harmonic transition-state theory on optB88-vdW//rev-vdW-DF2 gives the reaction Ti(N(CH3)2)4* → Ti(N(CH3)2)3* + N(CH3)2* on Si-terminated TiSi(210) (axes b < c < a) (remark: the same calculation in rev-vdW-DF2 missed its lab check on barriers; the barrier may be too low, as DFT didn't follow the whole path) a log₁₀ of the forward rate constant k_f (s⁻¹) at 200 °C of 11.9, a log₁₀ of the forward rate constant k_f (s⁻¹) at 300 °C of 11.9, a log₁₀ of the forward rate constant k_f (s⁻¹) at 400 °C of 11.9, a log10 of the reverse reaction rate per site in s⁻¹ at unit coverages and 300 °C of 5.5 and a common logarithm of the reaction probability per molecule striking the surface from the gas at 300 °C of 0.0.

harmonic transition-state theory on r2SCAN+rVV10//rev-vdW-DF2 predicts that the reaction CN* → C* + N* on Ru(0001) (remark: the same calculation in rev-vdW-DF2 missed its lab check on barriers; the barrier may be too low, as DFT didn't follow the whole path) has a log₁₀ of the forward rate constant k_f (s⁻¹) at 200 °C of -2.4, a log₁₀ of the forward rate constant k_f (s⁻¹) at 300 °C of 0.2, a log₁₀ of the forward rate constant k_f (s⁻¹) at 400 °C of 2.1 and a log10 of the reverse reaction rate per site in s⁻¹ at unit coverages and 300 °C of -8.4.

harmonic transition-state theory on RPBE//rev-vdW-DF2 gives the reaction ZnF* + H* → Zn* + HF* on W(110) (remark: the saddle is only one stage's, and another may be higher; DFT didn't follow the whole path) a log10 of the forward rate constant in s⁻¹ at 200 °C, per site at unit coverages of -0.5, a log10 of the forward rate constant in s⁻¹ at 300 °C, per site at unit coverages of 2.0, a log10 of the forward rate constant in s⁻¹ at 400 °C, per site at unit coverages of 3.7 and a log10 of the reverse reaction rate per site in s⁻¹ at unit coverages and 300 °C of 12.1.

harmonic transition-state theory on optB88-vdW//rev-vdW-DF2 gives the reaction CNH2* → CNH* + H* on Al-terminated γ-TiAl(110) (remark: the same calculation in rev-vdW-DF2 missed its lab check on barriers) a log₁₀ of the forward rate constant k_f (s⁻¹) at 200 °C of 2.0, a log₁₀ of the forward rate constant k_f (s⁻¹) at 300 °C of 3.9, a log₁₀ of the forward rate constant k_f (s⁻¹) at 400 °C of 5.3 and a log10 of the reverse reaction rate per site in s⁻¹ at unit coverages and 300 °C of -0.6.

harmonic transition-state theory on optB88-vdW//rev-vdW-DF2 gives the surface reaction CHOH_ads → COH_ads + H_ads on single-crystal Mo(111) (remark: the same calculation in rev-vdW-DF2 missed its lab check on barriers) a log₁₀ of the forward rate constant k_f (s⁻¹) at 200 °C of 9.1, a log₁₀ of the forward rate constant k_f (s⁻¹) at 300 °C of 9.8, a log₁₀ of the forward rate constant k_f (s⁻¹) at 400 °C of 10.3 and a log10 of the reverse reaction rate per site in s⁻¹ at unit coverages and 300 °C of 4.9.

harmonic transition-state theory on rev-vdW-DF2 predicts that the reaction Ni(EtCp)* + H* → Ni* + EtCpH* on Al/Ni-terminated NiAl(110) (EtCpH: 1-ethylcyclopentadiene) (remark: this method missed its lab check on barriers; only an estimate, as no saddle converged) has a log10 of the forward rate constant in s⁻¹ at 200 °C, per site at unit coverages of -10.4, a log10 of the forward rate constant in s⁻¹ at 300 °C, per site at unit coverages of -6.4, a log10 of the forward rate constant in s⁻¹ at 400 °C, per site at unit coverages of -3.6 and a log10 of the reverse reaction rate per site in s⁻¹ at unit coverages and 300 °C of 8.8.

harmonic transition-state theory on rev-vdW-DF2 gives SiH2OCH3* → CH3O* + SiH2* on the Si-terminated ZrSi2(021) surface (c < a < b) (remark: this method missed its lab check on barriers) a log₁₀ of the forward rate constant k_f (s⁻¹) at 200 °C of 5.5, a log₁₀ of the forward rate constant k_f (s⁻¹) at 300 °C of 6.7, a log₁₀ of the forward rate constant k_f (s⁻¹) at 400 °C of 7.6 and a log10 of the reverse reaction rate per site in s⁻¹ at unit coverages and 300 °C of 2.7.

harmonic transition-state theory on rev-vdW-DF2 gives the reaction TiCpCl3* → Ti(cyclo[CCHCHCHCH])Cl3* + H* on Si-terminated C54-TiSi2(111) (remark: this method missed its lab check on barriers) a log₁₀ of the forward rate constant k_f (s⁻¹) at 200 °C of 4.1, a log₁₀ of the forward rate constant k_f (s⁻¹) at 300 °C of 5.6, a log₁₀ of the forward rate constant k_f (s⁻¹) at 400 °C of 6.6, a log10 of the reverse reaction rate per site in s⁻¹ at unit coverages and 300 °C of 4.2 and a common logarithm of the reaction probability per molecule striking the surface from the gas at 300 °C of -6.7.